With LDA on rescaled PBEsol geometries, we obtain for a kink in the step along [001] on the (110) surface of W (Im-3m) (unreconstructed, from the vicinal (14 7 -1) surface with kinks 11.0 Å apart and terraces 6.7 Å wide) (remark: the same calculation in r2SCAN+rVV10 missed its lab check; not converged with the slab's thickness or the k-mesh; negative in at least one functional, perhaps from numerical error or the kinks' interaction) a kink creation energy of 26 meV.